First-principles data

the (110) FMg₂N surface (I4₁/amd, No. 141) (8.9 Å thick layer) was studied in HSE, where its surface energy equals 2.20 J/m2.
The (010) surface of ZnSnPSb (Cc) (8.4 Å film) was studied in HSE, where its surface energy equals 0.58 J/m2.
Within r²SCAN, the (100) CaNiRhSi₂ surface (I4̄m2, No. 119) (4.0 Å thick layer) is found to have a surface energy of 1.56 J/m2.
the (001) AlCaF₆ surface (Fm3̄m, No. 225) (4.0 Å thick layer) was studied in r2SCAN-L (remark: doubtful: it includes the strain energy of another functional's geometry), where its surface energy equals 0.40 J/m2.
the (101) B₂CoCr₂ surface (P4/mbm, No. 127) (6.5 Å thick layer) was studied in HISS (remark: doubtful: it includes the strain energy of another functional's geometry), where its surface energy equals 2.88 J/m2.
Within MACE-MPA-0 (machine-learned potential), the (100) surface of AcOCl (P4/nmm) (8.4 Å film) is found to have a surface energy of 0.61 J/m2.
the (110) GeRu₂Si surface (Fm3̄m, No. 225) (4.2 Å thick layer) was studied in GGA-PBEsol, where its surface energy equals 1.86 J/m2.
Within HSE, the (100) orthorhombic perovskite CoF₃Na surface (8.4 Å thick layer) (remark: not the ground state) is found to have a surface energy of 0.53 J/m2.
Within r²SCAN, the (100) Cu₃Pt surface (I4/mmm, No. 139) (3.7 Å thick layer) is found to have a surface energy of 1.86 J/m2.
the (110) Au₂Ni surface (I4/mmm, No. 139) (10.0 Å thick layer) was studied in LDA (remark: doubtful: it includes the strain energy of another functional's geometry), where its surface energy equals 1.75 J/m2.
the (101̄0) Ca₂CdO₃ surface (P3̄m1, No. 164) (5.9 Å thick layer) was studied in GGA-PBEsol, where its surface energy equals 1.48 J/m2.
The (100) surface of AcHO2 (P21) (12.7 Å film) was studied in MS2 (remark: doubtful: it includes the strain energy of another functional's geometry), where its surface energy equals 0.53 J/m2.
Within TM, the (0001) surface of KCaBr3 (R-3) (14.3 Å film) (remark: doubtful: it includes the strain energy of another functional's geometry) is found to have a surface energy of 0.12 J/m2.
the (100) CHf₂N₂Zr surface (Immm, No. 71) (9.7 Å thick layer) was studied in PET-OMat-S (machine-learned potential), where its surface energy equals 2.65 J/m2.
Within r²SCAN, the (11-20) surface of Ru3Ir (P-6m2) (6.7 Å film) is found to have a surface energy of 3.58 J/m2.
The (110) surface of Heusler HfPd2Sn (Fm-3m) (4.6 Å film) was studied in r2SCAN+SOC (remark: doubtful: it includes the strain energy of another functional's geometry), where its surface energy equals 1.34 J/m2.